First-principles data

Calculations on a 2D form of ScBCO with PET-OMat-S (machine-learned potential) yield a lowest optical-branch frequency at the BZ center (negative for an imaginary mode) of -281.7 1/cm.
With MACE-MPA-0 (machine-learned potential), we obtain for ordered Ta$_{1.5}$Nb$_{1.5}$CN$_2$ (P$\bar{3}$m1) a lowest optical-branch frequency at the BZ center (negative for an imaginary mode) of -55.89 1/cm.
With PBE+D3(BJ), we obtain for portlandite (CaH$_2$O$_2$) (biaxially strained by -0.75% in the (0001) plane) a lowest optical-branch frequency at the BZ center (negative for an imaginary mode) of 253.1 1/cm, a mean electronic dielectric constant ε$_∞$ of 2.743, a long-wavelength index of refraction (isotropic average) of 1.656 and a birefringence Δn (n$_e$ − n$_o$) of -0.062. In the lab, unstrained CaH2O2 (P-3m1) shows a refractive index of 1.57. In the lab, unstrained CaH2O2 (portlandite, P-3m1) shows a size of the birefringence of 0.029 (optically negative).
Calculations on a 2D form of bismuth thiobromide (+0.75% in-plane biaxial strain) with PBE yield a lowest optical-branch frequency at the BZ center (negative for an imaginary mode) of -40.47 1/cm.
With EAM (force field), we obtain for CoPtCu2 (Pmmm) a lowest optical-branch frequency at the BZ center (negative for an imaginary mode) of 81.00 1/cm.
Calculations on Li2AgIn (F-43m) with MACE-MPA-0 (machine-learned potential) yield a lowest optical-branch frequency at the BZ center (negative for an imaginary mode) of 107.3 1/cm.
With PET-MAD-S 1.6 (machine-learned potential), we obtain for WO3 (P4/nmm) (+1% uniaxial strain along [110]) a lowest optical-branch frequency at the BZ center (negative for an imaginary mode) of -186.8 1/cm.
With PBEsol, we obtain for ScBi2FeO6 (R3) (+0.75% biaxial strain in the (0001) plane) (remark: not the ground state) a lowest optical-branch frequency at the BZ center (negative for an imaginary mode) of 80.24 1/cm.